1. O vacancy with added N near the amorphous SiO2/amorphous InGaZnO4 interface (model 2), in the amorphous InGaZnO4, 2.3 Å away from interface 1: HSE06 (remark: one site in one model; a metastable level; includes a wider rearrangement of the stack; an unsure charge correction; this method missed its lab check) thermodynamic charge-state transition energy (+3/+2) measured from the valence band top of amorphous InGaZnO4 1.11 eV